Calculated properties

Task: estimate the rev-vdW-DF2 result for c-CH(O)CHCHCHCH/Ir(100).
Answer: closest O(ads)–Ir(surf) contact 2.12 Å, closest C(ads)–Ir(surf) contact 2.13 Å, adsorbate O–C bond length 1.44 Å and d_max(C-C) within the adsorbate 1.53 Å